Calculated properties

When Co(acac)3 adsorbed on Co/Si-terminated CoSi(100) precovered with 1.3 acac per nm² (1.56 nm² cell, acac: acetylacetonate) is calculated with rev-vdW-DF2, the d_max(C-C) within the adsorbate is 1.51 angstrom, the maximum Co–O bond distance in the adsorbate is 1.89 angstrom and the d_C–O of the adsorbed species is 1.28 angstrom.